DFT results

r²SCAN run on tetragonal Ni₂Al [#139] finished: ρλ perpendicular to the c-axis = 6.785 10⁻¹⁶ Ω m², ρλ figure of merit for c-axis transport = 7.540 10⁻¹⁶ Ω m²
optB86b-vdW run on hexagonal MoAs [#187], -1% strain applied along the [0001] axis finished: ρλ perpendicular to the c-axis = 13.77 10⁻¹⁶ Ω m², ρλ figure of merit for c-axis transport = 10.36 10⁻¹⁶ Ω m², E(ε) − E(0) = 1.404 meV atom⁻¹, uniaxial stress (tension positive) = -2.907 GPa
r²SCAN+rVV10 run on tetragonal IrPt₃ [#139] finished: ρλ perpendicular to the c-axis = 4.548 10⁻¹⁶ Ω m², ρλ figure of merit for c-axis transport = 5.997 10⁻¹⁶ Ω m²
PBEsol run on tetragonal WNbMoAl [#99] finished: ρλ perpendicular to the c-axis = 9.672 10⁻¹⁶ Ω m², ρλ figure of merit for c-axis transport = 8.926 10⁻¹⁶ Ω m², Poisson's ratio ν_H in the Hill approximation = 0.362, polycrystalline longitudinal sound velocity = 5.309 km s⁻¹, transverse sound velocity v_t of the polycrystalline aggregate = 2.466 km s⁻¹, elastic Debye temperature θ_D = 328.8 K
PBEsol run on tetragonal PdGe [#129] finished: ρλ perpendicular to the c-axis = 18.52 10⁻¹⁶ Ω m², ρλ figure of merit for c-axis transport = 13.95 10⁻¹⁶ Ω m²
PBEsol run on trigonal Y₃Zn₂Ga [#164] finished: ρλ perpendicular to the c-axis = 14.59 10⁻¹⁶ Ω m², ρλ figure of merit for c-axis transport = 15.89 10⁻¹⁶ Ω m², Poisson's ratio ν_H in the Hill approximation = 0.263, polycrystalline longitudinal sound velocity = 4.540 km s⁻¹, transverse sound velocity v_t of the polycrystalline aggregate = 2.574 km s⁻¹, elastic Debye temperature θ_D = 304.6 K
r²SCAN run on tetragonal MoVIr₂ [#123] finished: ρλ perpendicular to the c-axis = 5.313 10⁻¹⁶ Ω m², ρλ figure of merit for c-axis transport = 8.289 10⁻¹⁶ Ω m²
r²SCAN run on tetragonal ZrCu₂Ga [#123] finished: ρλ perpendicular to the c-axis = 12.35 10⁻¹⁶ Ω m², ρλ figure of merit for c-axis transport = 5.510 10⁻¹⁶ Ω m²
PBEsol run on hexagonal YPtP [#187] finished: ρλ perpendicular to the c-axis = 18.29 10⁻¹⁶ Ω m², ρλ figure of merit for c-axis transport = 14.47 10⁻¹⁶ Ω m²
r²SCAN run on hexagonal YLa [#187] finished: ρλ perpendicular to the c-axis = 14.42 10⁻¹⁶ Ω m², ρλ figure of merit for c-axis transport = 14.57 10⁻¹⁶ Ω m²
PBEsol run on tetragonal ScIr₃Al₂ [#123] finished: ρλ perpendicular to the c-axis = 25.58 10⁻¹⁶ Ω m², ρλ figure of merit for c-axis transport = 25.86 10⁻¹⁶ Ω m², Poisson's ratio ν_H in the Hill approximation = 0.325, polycrystalline longitudinal sound velocity = 5.086 km s⁻¹, transverse sound velocity v_t of the polycrystalline aggregate = 2.588 km s⁻¹, elastic Debye temperature θ_D = 355.8 K
r²SCAN run on LaO2 [I4/mmm], on the lattice of LaN2 finished: ρλ perpendicular to the c-axis = 741.8 10⁻¹⁶ Ω m², ρλ figure of merit for c-axis transport = 4.538 10⁻¹⁶ Ω m²
PBEsol run on tetragonal PtPd [#141] finished: ρλ perpendicular to the c-axis = 4.252 10⁻¹⁶ Ω m², ρλ figure of merit for c-axis transport = 4.975 10⁻¹⁶ Ω m²
r²SCAN run on rhombohedral CdSnTe₂ [#166] finished: ρλ perpendicular to the c-axis = 62.02 10⁻¹⁶ Ω m², ρλ figure of merit for c-axis transport = 56.31 10⁻¹⁶ Ω m²
PBEsol run on Ba2Al3Si [P-6m2] finished: ρλ perpendicular to the c-axis = 16.02 10⁻¹⁶ Ω m², ρλ figure of merit for c-axis transport = 135.1 10⁻¹⁶ Ω m², Poisson's ratio ν_H in the Hill approximation = 0.234, polycrystalline longitudinal sound velocity = 4.728 km s⁻¹, transverse sound velocity v_t of the polycrystalline aggregate = 2.787 km s⁻¹, elastic Debye temperature θ_D = 300.8 K
PBEsol run on trigonal SrLaAg₂As₂ [#164] finished: ρλ perpendicular to the c-axis = 22.73 10⁻¹⁶ Ω m², ρλ figure of merit for c-axis transport = 71.59 10⁻¹⁶ Ω m², Poisson's ratio ν_H in the Hill approximation = 0.274, polycrystalline longitudinal sound velocity = 4.048 km s⁻¹, transverse sound velocity v_t of the polycrystalline aggregate = 2.259 km s⁻¹, elastic Debye temperature θ_D = 261.0 K